La$_{2}$MgAl$_{3}$ (R-3m, rhombohedral), (11-23) surface; r2SCAN+rVV10; surface energy γ 1.21 J/m2
TiFe$_{2}$Al$_{5}$ (I4/mmm, tetragonal), (116) surface; r2SCAN; surface energy γ 1.68 J/m2
Ba$_{8}$La$_{15}$LuO$_{32}$ (R-3m, rhombohedral), (10-11) surface; r2SCAN; surface energy γ 0.81 J/m2
K6PtSb2 (R-3m), (10-10) surface; r2SCAN+rVV10 (remark: may be polar); surface energy γ 0.35 J/m2
HgZn$_{2}$S$_{3}$ (Imm2, orthorhombic), (132) surface; r2SCAN+rVV10; surface energy γ 0.57 J/m2
MgHfBr$_{6}$ (P-31c, trigonal), (11-24) surface; r2SCAN+rVV10; surface energy γ 0.24 J/m2
IrIn$_{6}$ (P4/mmm, tetragonal), (103) surface; r2SCAN; surface energy γ 0.50 J/m2
Al3BC (P63cm), (0001) surface; r2SCAN (remark: may be polar); surface energy γ 1.84 J/m2